Calculations on ordered GeTe0.25Se0.75 in Pm with r2SCAN+rVV10 yield a mean atomic volume of 24.6 Å3/atom.